Computed values

| formula | symmetry | system | method | remark | result |
|---|---|---|---|---|---|
| rhombohedral HNaSeZn | R-3m, no. 166 | (11-20) biaxial strain, ε$_∥$ = +1.5%, ε$_⊥$ = 0 | r²SCAN | - | ε(0) 10 |
| cubic F$_6$K$_2$S | Fm-3m, no. 225 | - | PET-MAD-S 1.6 (machine-learned potential) | without LO-TO splitting | highest phonon wavenumber at q = 0 (without LO–TO splitting) 511 cm^-1 |
| orthorhombic F$_3$Li$_2$Na | Immm, no. 71 | - | SevenNet-l3i5 (machine-learned potential) | without LO-TO splitting | highest phonon wavenumber at q = 0 (without LO–TO splitting) 487 cm^-1 |
| cubic CuInPd$_2$ | Fm-3m, no. 225 | - | HSE06 | - | mean density of states in a window of roughly ±0.2 eV centred on E$_F$ 0.325 states/eV per atom; mean Fermi speed 10.03 10⁵ m/s |
| tetragonal GeP$_4$SnZn$_2$ | I-4, no. 82 | - | evGW@r2SCAN | - | calculated bandgap energy 2.1 eV |
| monoclinic Au$_2$OS$_3$Y$_2$ | Pm, no. 6 | - | r²SCAN | doubtful: it relaxed to a cell whose proportions differ from the given one's by over 8% | hole conductivity effective mass (directional harmonic mean) 0.934 m₀; polycrystalline shear modulus in the Voigt-Reuss-Hill approximation 11.24 GPa; aggregate Young's modulus Y (VRH) 30.86 GPa; highest phonon frequency at q = 0 for the cell used in the calculation 528.8 cm^-1; E$_{mix}$ (ref. YAuO$_2$ and YAuS$_2$, both R-3m) 82.64 meV per atom; Poisson's ratio (Hill) 0.373 |
| cubic FeGaMnPd | F-43m, no. 216 | - | GGA-PBEsol | - | net magnetic moment μ 1.0 μB per atom |
| trigonal Pt$_2$S$_2$Se$_4$Ti | P3m1, no. 156 | biaxially strained by -0.5% in the (0001) plane | r2SCAN+D3(BJ)-ATM | - | E$_{strained}$ − E$_{unstrained}$ 0.495 meV per atom; direction-averaged in-plane stress σ$_{ip}$ (positive for tension) -0.821 GPa |
| trigonal ordered CdS$_{0.875}$Se$_{0.125}$ | P3m1, no. 156 | - | r²SCAN | without LO-TO splitting | highest phonon wavenumber at q = 0 (without LO–TO splitting) 294 cm^-1 |
| tetragonal AgPt$_2$Ta | P4/mmm, no. 123 | - | r2SCAN+SOC | - | volume 16 A^3/atom |
| tetragonal FePdZr$_2$ | P4/mmm, no. 123 | - | r²SCAN | - | mean density of states in a window of roughly ±0.4 eV centred on E$_F$ 0.797 states/eV per atom; spin polarization around the Fermi energy -1.57 %; maximum spin magnetic moment on a single atom 1.967 Bohr magnetons |
| T′-phase CuLa$_2$O$_4$ | - | biaxially strained by +2% in the (001) plane | HSE06 | - | calculated bandgap energy 0.0 eV |
| Bi2ScAlO6 | R3 | - | GGA-PBEsol | - | volume 12 A^3/atom |
| tetragonal ordered In$_{0.2}$Ga$_{0.8}$P | I-4, no. 82 | - | GFN1-xTB (tight binding) | - | volume 23 A^3/atom |
| rhombohedral As$_2$GeTe$_4$ | R-3m, no. 166 | - | rVV10 | - | volume 29 A^3/atom |
| tetragonal Ba$_2$N$_4$TiZr | I-4, no. 82 | - | r²SCAN | - | volume 18 A^3/atom |
| In3BiTa4O16 | P1 | - | r2SCAN+D3(BJ)-ATM | doubtful: it includes the strain energy of another functional's geometry | ΔH$_f$ -2.6 eV/atom |
| MgZn4S4Se | R3m | - | DD-RSH-CAM | - | calculated lowest direct band-gap energy E$_{dir}$ 3.467 eV |
| monoclinic ordered Ca$_2$Se$_{0.5}$S$_{2.5}$ | Cm, no. 8 | - | HSE06 | - | calculated bandgap energy 2.5 eV |
| D022 Ni$_3$V | - | uniaxial [001] strain of +1.6% | WC | - | mean density of states in a window of roughly ±0.2 eV centred on E$_F$ 0.689 states/eV per atom; mean Fermi speed 2.704 10⁵ m/s |
| tetragonal Al$_5$As$_7$In$_2$ | I-4m2, no. 119 | - | HISS+SOC | - | calculated lowest direct band-gap energy E$_{dir}$ 2.067 eV |
| monoclinic MgMoO$_4$ | C2/c, no. 15 | - | LDA+U | doubtful: it includes the strain energy of another functional's geometry | energy relative to the Cmcm phase -18.67 meV per atom |
| tantalum hafnium molybdenum phosphide (Ta2HfMoP4) | P3m1 | same cell size and shape as Ta2NbMoP4 | GGA-PBEsol | - | mean density of states in a window of roughly ±0.2 eV centred on E$_F$ 0.270 states/eV per atom |
| cubic ordered Hf$_{0.5}$Ti$_{0.5}$Ir$_3$ | Fm-3m, no. 225 | - | GGA-PBEsol | - | mean density of states in a window of roughly ±0.4 eV centred on E$_F$ 0.730 states/eV per atom; polycrystalline shear modulus in the Voigt-Reuss-Hill approximation 175.9 GPa; aggregate Young's modulus Y (VRH) 444.9 GPa; highest phonon frequency at q = 0 for the cell used in the calculation 216.9 cm^-1; E$_{mix}$ (ref. TiIr$_3$ and HfIr$_3$, both Pm-3m) 17.28 meV per atom; Poisson's ratio (Hill) 0.265 |